formula  space group  functional  calculated VBM–CBM gap [eV]  expt.
silver bismuth sulfide  R3̄m, no. 166  revPBE+D3  0.58  AgBiS2 (phase not stated): optical gap = 0.9 eV (reflectivity)